Computed values

With MACE-MPA-0 (machine-learned potential), we obtain for Li₂ScTaCo₄ in R3̄m a stiffness matrix element C44 of 45.56 GPa.
With r2SCAN meta-GGA, we obtain for L12 ScPd₃ in Pm3̄m a stiffness matrix element C44 of 88.75 GPa, a VRH Poisson's ratio of 0.322, a polycrystalline longitudinal elastic wave velocity v_l of 5.084 km s⁻¹, a shear sound speed (polycrystalline) of 2.607 km s⁻¹ and a Debye characteristic temperature from elastic data of 346.7 K.